- orthorhombic GeHfNbO$_{8}$Zr (No. 16): LDA (remark: doubtful: it includes the strain energy of another functional's geometry) energy of mixing from HfZrNb2O8 and HfZrGe2O8 in the P422 structure -40.21 meV/atom
- hexagonal Ge$_{3}$La$_{3}$Sc (No. 187): vdW-DF2 (remark: doubtful: it includes the strain energy of another functional's geometry) formation energy -0.7 eV/atom
- monoclinic Al$_{2}$CoNi(001) slab (No. 4), 18.3 Å film: vdW-DF2 density of states within about 0.2 eV of the Fermi level 0.693 states/eV per atom
- trigonal S$_{3}$SeTaW (No. 156), Sb substitutional on S (site 3 of 6), 5.56% Sb: r2SCAN+D3(BJ) lattice constant a 3.273 Å, lattice constant c 25.41 Å, mean distance from the doped site to its 3 nearest neighbours 2.887 Å, change in volume per atom 1.761 %
- InGaSeTe (R3m), sheet, 2 layers: PBE+D3(BJ) cleavage energy 0.3 J/m2
- orthorhombic ordered Mg$_{0.5}$Zn$_{0.5}$O (No. 31), under +0.8% of biaxial strain in the (001) plane ({0001} on the underlying hexagonal axes): PBE lattice constant a 3.328 Å, lattice constant b 5.719 Å, lattice constant c 5.191 Å
- monoclinic ordered Sn$_{0.5}$Ge$_{0.5}$O$_{2}$(001) slab (No. 14), 4.9 Å film: HSE06@PBE calculated band gap 2.5 eV
- trigonal CoNiSi$_{6}$Ti (No. 156), neutral Ni antisite on the Co site, 36-atom cell: rSCAN density of states within about 0.4 eV of the Fermi level 0.237 states/eV per atom
- tetragonal ordered Si$_{0.5}$Sn$_{0.25}$Ge$_{0.25}$ (No. 123): r2SCAN (remark: doubtful) energy of mixing from SiSn and SiGe in the Fm-3m structure 53.27 meV/atom
- tetragonal NbP(110) slab (No. 109), 7.1 Å film: PBEsol (remark: doubtful: it includes the strain energy of another functional's geometry) surface energy 2.5 J/m2
- Bi2Sb2Se3Te3 (Cm), sheet, 3 layers: RPBE+D3 calculated band gap 0.3 eV
- fcc Al(001) slab, 8.0 Å film: PBEsol (remark: doubtful) density of states within about 0.2 eV of the Fermi level 0.461 states/eV per atom
- rhombohedral CrCuS$_{2}$(11-20) slab (No. 160), 5.2 Å film: SCAN (remark: doubtful: it includes the strain energy of another functional's geometry) surface energy 0.9 J/m2
- bcc Fe (Im-3m), (001) surface, 7.1 Å film: r2SCAN work function 3.7 eV; vs experiment: work function 4.68 eV (bcc, single crystal, (001) face)
- triclinic GeN$_{4}$O$_{2}$Si$_{2}$Ti (No. 1): PBE (remark: doubtful) hole mass (harmonic mean over directions) 1.798 m_e
- Mg5Al3 (C2): LAK density of states within about 0.4 eV of the Fermi level 0.395 states/eV per atom